compound & system & theory & remark & Gibbs free energy of the product complex relative to the separated reactants at 25 °C [kJ/mol] \\
\hline
cleavage of the Si–Si bond in the Si cluster model SiH2(OH)-SiH2OH by HF in water & 3 additional explicit water molecules, 1 M etchant, associative mechanism & DLPNO-CCSD(T)/CBS//B3LYP-D4 plus ωB97M-V/SMD solvation & this method missed its lab check & -116.9 \\